With r²SCAN, we obtain for HfO2: monoclinic HfO2 with 2 N and 1 Si added, and 1 Hf and 1 O removed, structure 5d3e6c an energy referenced to the starting point of -1.13 eV.
Calculations on AlN: AlN with 2 O added and 3 N removed, in charge state +2, structure f7d151 with r²SCAN yield an energy referenced to the starting point of -0.45 eV.
Calculations on Si: silicon with 2 Al and 1 As added, and 1 Si removed, in charge state +2, structure ebe12a with r²SCAN yield an energy referenced to the starting point of -0.56 eV.
Calculations on SiC: 4H-SiC with 1 C, 1 O and 1 P added, in charge state −1, structure a7697f with PBEsol yield an energy referenced to the starting point of -5.81 eV.
With PBEsol, we obtain for GaN: GaN with 1 In, 2 N and 1 Si added, and 2 Ga removed, in charge state +1, structure d4c79b an energy referenced to the starting point of -2.60 eV.
With r²SCAN, we obtain for Ru: the Ru(0001) surface with 2 C and 2 O added, structure e8f01d an energy referenced to the starting point of -1.16 eV.
Calculations on TiN: the TiN(001) surface with 1 N, 1 O and 2 H added, structure a68e9b with PBEsol yield an energy referenced to the starting point of 2.04 eV.
Calculations on MoS2: monolayer MoS2 with 2 Ni and 1 Re added, and 1 Mo and 1 S removed, structure d2f6d5 with PBEsol yield an energy referenced to the starting point of 0.09 eV.
Calculations on SiO2: α-quartz with 2 F and 2 H added, and 1 O removed, in charge state +2, structure 14a007 with PBEsol yield an energy referenced to the starting point of -1.15 eV.
With r²SCAN, we obtain for Cu: the Cu(111) surface with 2 Cu and 1 Si added, structure da077e an energy referenced to the starting point of -0.01 eV.
Calculations on InP: the InP(110) surface with 2 O and 2 H added, and 3 In removed, structure 8b1f9a with PBEsol yield an energy referenced to the starting point of 0.34 eV.
Calculations on MgO: MgO with 1 C, 2 O, 1 Ti and 1 H added, and 1 Mg removed, in charge state +1, structure 07606b with PBEsol yield an energy referenced to the starting point of -10.36 eV.
Calculations on Al2O3: α-Al2O3 with 1 O and 4 H added, in charge state +2, structure 4843d8 with PBEsol yield an energy referenced to the starting point of -2.36 eV.
Calculations on Ge: the Ge(001) surface with 3 O and 2 H added, structure 2e780b with PBEsol yield an energy referenced to the starting point of 0.53 eV.
Calculations on ZrO2: monoclinic ZrO2 with 1 C, 1 N and 1 H added, and 1 O removed, structure 9867f0 with PBEsol yield an energy referenced to the starting point of -2.43 eV.
With PBEsol, we obtain for BN: monolayer hexagonal BN with 2 B removed, structure 053772 an energy referenced to the starting point of 1.60 eV.